DFT results

Compound & Symmetry & System & Method & Remark & Result \\
\hline
Zr8C4O & #115 & neutral O_i center, 26 atoms/cell & DFT (r2SCAN) & - & density of states within about 0.4 eV of the Fermi level 0.472 states/eV per atom \\
NiFe2Mn & #139 & neutral V_Ni center, 36 atoms/cell & DFT (r2SCAN) & doubtful: it relaxed to a cell whose proportions differ from the given one's by over 8% & density of states within about 0.4 eV of the Fermi level 0.689 states/eV per atom; spin polarisation near the Fermi level -50.71 %; net spin moment of the cell 87.92 μB; largest spin moment on one atom 3.662 μB \\
L12 Rh3V & - & Ti_V center, Ti doping level: 25% & DFT (r2SCAN) & - & density of states within about 0.4 eV of the Fermi level 0.665 states/eV per atom \\
GaMn3 & #11 & In_Ga center, sublattice concentration 1/8 & DFT (PBEsol) & doubtful & density of states within about 0.4 eV of the Fermi level 1.023 states/eV per atom; spin polarisation near the Fermi level -0.40 %; net spin moment of the cell 9.838 μB; largest spin moment on one atom 2.376 μB \\